DFT (r2SCAN) run on (101)-oriented orthorhombic Nb2 Tc1 Zr1 surface in Immm finished: surface energy = 2.52 J/m²
DFT (r2SCAN) run on (201)-oriented triclinic Ca7 Rh1 Sc16 Se32 surface in P-1 finished: surface energy = 0.41 J/m²
DFT (r2SCAN) run on (11-23)-oriented hexagonal Co3 Mo2 Si1 surface in P6_3/mmc finished: surface energy = 2.84 J/m²
DFT (r2SCAN) run on (221)-oriented cubic Au1 Sn1 Ti6 surface in Pm-3 finished: surface energy = 2.01 J/m²